Calculated properties

crystal	method	remark	result
single H adatom on bare CoSi2(111), ending in a Si-Co-Si trilayer	transition-state theory on r²SCAN+rVV10	this method missed its lab check on barriers	adatom hop rate per path along the easy diffusion direction at 25 °C 59000 s⁻¹; adatom hop rate per path along the easy diffusion direction at 100 °C 2.9e+06 s⁻¹; adatom hop rate per path along the easy diffusion direction at 250 °C 2.6e+08 s⁻¹; adatom hop rate per path along the easy diffusion direction at 400 °C 3.3e+09 s⁻¹
Si/Pt(111) (single adatom)	transition-state theory on PBEsol with r²SCAN+rVV10's prefactor	the same calculation in r2SCAN+rVV10 missed its lab check on barriers	adatom hop rate per path along the easy diffusion direction at 25 °C 8.6e+06 s⁻¹; adatom hop rate per path along the easy diffusion direction at 100 °C 1.3e+08 s⁻¹; adatom hop rate per path along the easy diffusion direction at 250 °C 2.7e+09 s⁻¹; adatom hop rate per path along the easy diffusion direction at 400 °C 1.4e+10 s⁻¹
a single N adatom on Rh(100)	transition-state theory on RPBE with r²SCAN+rVV10's prefactor	the same calculation in r2SCAN+rVV10 missed its lab check on barriers	adatom hop rate per path along the easy diffusion direction at 25 °C 170000 s⁻¹; adatom hop rate per path along the easy diffusion direction at 100 °C 5.3e+06 s⁻¹; adatom hop rate per path along the easy diffusion direction at 250 °C 2.6e+08 s⁻¹; adatom hop rate per path along the easy diffusion direction at 400 °C 2.2e+09 s⁻¹
Co monomer on a monolayer of Rh strained pseudomorphically to Ir(111)	transition-state theory on RPBE with r²SCAN+rVV10's prefactor	not checked against measurements; the added element's arrangement is assumed	adatom hop rate per path along the easy diffusion direction at 25 °C 1.6e+09 s⁻¹; adatom hop rate per path along the easy diffusion direction at 100 °C 6.7e+09 s⁻¹; adatom hop rate per path along the easy diffusion direction at 250 °C 3.4e+10 s⁻¹; adatom hop rate per path along the easy diffusion direction at 400 °C 8.3e+10 s⁻¹
a single Si adatom on Al(111)	transition-state theory on RPBE	the same calculation in r2SCAN+rVV10 missed its lab check on barriers; the prefactor is assumed, and may be tenfold off; only a scale, as the barrier is under 3 kT	adatom hop rate per path along the easy diffusion direction at 25 °C 7.3e+11 s⁻¹; adatom hop rate per path along the easy diffusion direction at 100 °C 1.4e+12 s⁻¹; adatom hop rate per path along the easy diffusion direction at 250 °C 3.2e+12 s⁻¹; adatom hop rate per path along the easy diffusion direction at 400 °C 5.4e+12 s⁻¹
adsorbed Ir monomer on Au(111) stretched biaxially by 3%	transition-state theory on RPBE with r²SCAN+rVV10's prefactor	not checked against measurements; the adatom is metastable, as it's lower once it enters or rearranges the surface; functionals disagree on its spin; only a scale, as the barrier is under 3 kT	adatom hop rate per path along the easy diffusion direction at 400 °C 2e+11 s⁻¹
single Cl adatom on uncoated ZrN(100)	transition-state theory on rev-vdW-DF2 with r²SCAN+rVV10's prefactor	the same calculation in r2SCAN+rVV10 missed its lab check on barriers; the saddle is unconfirmed; the program warned about an electronic state	adatom hop rate per path along the easy diffusion direction at 25 °C 1.7e+09 s⁻¹; adatom hop rate per path along the easy diffusion direction at 100 °C 6.4e+09 s⁻¹; adatom hop rate per path along the easy diffusion direction at 250 °C 3e+10 s⁻¹
Ti/Re(0001) (single adatom)	transition-state theory on r²SCAN+rVV10	this method missed its lab check on barriers	adatom hop rate per path along the easy diffusion direction at 25 °C 2.4e+09 s⁻¹; adatom hop rate per path along the easy diffusion direction at 100 °C 9.4e+09 s⁻¹; adatom hop rate per path along the easy diffusion direction at 250 °C 4.5e+10 s⁻¹; adatom hop rate per path along the easy diffusion direction at 400 °C 1.1e+11 s⁻¹
single Pb adatom on uncoated GaN(10-10)	transition-state theory on HSE06//r²SCAN+rVV10 with r²SCAN+rVV10's prefactor	the same calculation in r2SCAN+rVV10 missed its lab check on barriers; assumes that the spin changes freely along the path; the prefactor is assumed, and may be tenfold off	adatom hop rate per path along the easy diffusion direction at 25 °C 2800 s⁻¹; adatom hop rate per path along the easy diffusion direction at 100 °C 170000 s⁻¹; adatom hop rate per path along the easy diffusion direction at 250 °C 1.8e+07 s⁻¹; adatom hop rate per path along the easy diffusion direction at 400 °C 2.4e+08 s⁻¹
Zr/Pd(111) (single adatom)	transition-state theory on RPBE with PBEsol's prefactor	the same calculation in r2SCAN+rVV10 missed its lab check on barriers; the slab's magnetism may be an artefact	adatom hop rate per path along the easy diffusion direction at 25 °C 6.3e+10 s⁻¹; adatom hop rate per path along the easy diffusion direction at 100 °C 1.4e+11 s⁻¹
a single Co adatom on Ta(100)	transition-state theory on PBEsol with r²SCAN+rVV10's prefactor	the same calculation in r2SCAN+rVV10 missed its lab check on barriers	adatom hop rate per path along the easy diffusion direction at 25 °C 2.9e-10 s⁻¹; adatom hop rate per path along the easy diffusion direction at 100 °C 7.7e-06 s⁻¹; adatom hop rate per path along the easy diffusion direction at 250 °C 0.84 s⁻¹; adatom hop rate per path along the easy diffusion direction at 400 °C 520 s⁻¹
isolated W adatom on W(110) with 0.25 ML of Cr substituted into the surface layer	transition-state theory on r²SCAN+rVV10 with PBEsol's prefactor	not checked against measurements; the slab's magnetism may be an artefact; the added element's arrangement is assumed	adatom hop rate per path along the easy diffusion direction at 25 °C 9.1e-12 s⁻¹; adatom hop rate per path along the easy diffusion direction at 100 °C 4.4e-07 s⁻¹; adatom hop rate per path along the easy diffusion direction at 250 °C 0.095 s⁻¹; adatom hop rate per path along the easy diffusion direction at 400 °C 86 s⁻¹
adsorbed Al monomer on Ti(0001) stretched biaxially by 3%	transition-state theory on RPBE with PBEsol's prefactor	not checked against measurements; only a scale, as the barrier is under 3 kT	adatom hop rate per path along the easy diffusion direction at 250 °C 3.8e+11 s⁻¹; adatom hop rate per path along the easy diffusion direction at 400 °C 6.6e+11 s⁻¹
single Ni adatom on uncoated TaC(100)	transition-state theory on RPBE with r²SCAN+rVV10's prefactor	the same calculation in r2SCAN+rVV10 missed its lab check on barriers	adatom hop rate per path along the easy diffusion direction at 25 °C 8.6e+06 s⁻¹; adatom hop rate per path along the easy diffusion direction at 100 °C 9.4e+07 s⁻¹; adatom hop rate per path along the easy diffusion direction at 250 °C 1.4e+09 s⁻¹; adatom hop rate per path along the easy diffusion direction at 400 °C 6.4e+09 s⁻¹
single Mn adatom on Ru(0001) with both in-plane lattice constants reduced by 1.5%	transition-state theory on RPBE with r²SCAN+rVV10's prefactor	not checked against measurements	adatom hop rate per path along the easy diffusion direction at 25 °C 9.4e+09 s⁻¹; adatom hop rate per path along the easy diffusion direction at 100 °C 2.8e+10 s⁻¹; adatom hop rate per path along the easy diffusion direction at 250 °C 9.7e+10 s⁻¹
Pd/Mg(0001) (single adatom)	transition-state theory on PBEsol with r²SCAN+rVV10's prefactor	the same calculation in r2SCAN+rVV10 missed its lab check on barriers	adatom hop rate per path along the easy diffusion direction at 25 °C 2.3e+10 s⁻¹; adatom hop rate per path along the easy diffusion direction at 100 °C 5.6e+10 s⁻¹
Ir/Zr(0001) (single adatom)	transition-state theory on r²SCAN+rVV10 with PBEsol's prefactor	this method missed its lab check on barriers; the adatom is metastable, as it's lower once it enters or rearranges the surface; the slab's magnetism may be an artefact	adatom hop rate per path along the easy diffusion direction at 25 °C 130000 s⁻¹; adatom hop rate per path along the easy diffusion direction at 100 °C 3.8e+06 s⁻¹; adatom hop rate per path along the easy diffusion direction at 250 °C 1.8e+08 s⁻¹; adatom hop rate per path along the easy diffusion direction at 400 °C 1.5e+09 s⁻¹
lone rhenium adatom on monolayer WS2	transition-state theory on HSE06//r²SCAN+rVV10 with r²SCAN+rVV10's prefactor	the same calculation in r2SCAN+rVV10 missed its lab check on barriers; the adatom is metastable, as it's lower once it enters or rearranges the surface; assumes that the spin changes freely along the path	adatom hop rate per path along the easy diffusion direction at 25 °C 4.1e+06 s⁻¹; adatom hop rate per path along the easy diffusion direction at 100 °C 9.8e+07 s⁻¹; adatom hop rate per path along the easy diffusion direction at 250 °C 3.7e+09 s⁻¹; adatom hop rate per path along the easy diffusion direction at 400 °C 2.8e+10 s⁻¹
Pt/graphene (single adatom) at 3% biaxial tension	transition-state theory on PBEsol with r²SCAN+rVV10's prefactor	the same calculation in r2SCAN+rVV10 missed its lab check on barriers; only a scale, as the barrier is under 3 kT	adatom hop rate per path along the easy diffusion direction at 400 °C 1.3e+11 s⁻¹
isolated Ag atom on a MoS2 monolayer under 3% in-plane biaxial tensile strain	transition-state theory on HSE06//r²SCAN+rVV10 with r²SCAN+rVV10's prefactor	the same calculation in r2SCAN+rVV10 missed its lab check on barriers; only a scale, as the barrier is under 3 kT	adatom hop rate per path along the easy diffusion direction at 100 °C 9.1e+10 s⁻¹; adatom hop rate per path along the easy diffusion direction at 250 °C 2e+11 s⁻¹; adatom hop rate per path along the easy diffusion direction at 400 °C 3.1e+11 s⁻¹
a single Hf adatom on Ag(100)	transition-state theory on r²SCAN+rVV10	this method missed its lab check on barriers	adatom hop rate per path along the easy diffusion direction at 25 °C 0.85 s⁻¹; adatom hop rate per path along the easy diffusion direction at 100 °C 260 s⁻¹; adatom hop rate per path along the easy diffusion direction at 250 °C 180000 s⁻¹; adatom hop rate per path along the easy diffusion direction at 400 °C 6.7e+06 s⁻¹
a single H adatom on bare anatase TiO2(101)	transition-state theory on HSE06//r²SCAN+rVV10 with r²SCAN+rVV10's prefactor	the same calculation in r2SCAN+rVV10 missed its lab check on barriers; the program warned about an electronic state	adatom hop rate per path along the easy diffusion direction at 25 °C 1.2 s⁻¹; adatom hop rate per path along the easy diffusion direction at 100 °C 470 s⁻¹; adatom hop rate per path along the easy diffusion direction at 250 °C 440000 s⁻¹; adatom hop rate per path along the easy diffusion direction at 400 °C 2e+07 s⁻¹
Sn/Zn(0001) (single adatom)	transition-state theory on r²SCAN+rVV10	this method missed its lab check on barriers; only a scale, as the barrier is under 3 kT	adatom hop rate per path along the easy diffusion direction at 25 °C 1.1e+11 s⁻¹; adatom hop rate per path along the easy diffusion direction at 100 °C 2e+11 s⁻¹; adatom hop rate per path along the easy diffusion direction at 250 °C 3.8e+11 s⁻¹; adatom hop rate per path along the easy diffusion direction at 400 °C 5.3e+11 s⁻¹
single F adatom on uncoated InP(110)	transition-state theory on rev-vdW-DF2 with r²SCAN+rVV10's prefactor	the same calculation in r2SCAN+rVV10 missed its lab check on barriers; the prefactor is assumed, and may be tenfold off	adatom hop rate per path along the easy diffusion direction at 25 °C 1.2e+09 s⁻¹; adatom hop rate per path along the easy diffusion direction at 100 °C 5.8e+09 s⁻¹; adatom hop rate per path along the easy diffusion direction at 250 °C 3.5e+10 s⁻¹; adatom hop rate per path along the easy diffusion direction at 400 °C 9.5e+10 s⁻¹